Computed values

crystal	symmetry	system	method	atomic volume [Å3/atom]
In2SeS	P-3m1	-	PBE+D3(BJ)	28
Ga4ZnCdO8	F-43m	under uniaxial strain of +3% in the [001] direction	GFN1-xTB (tight binding)	12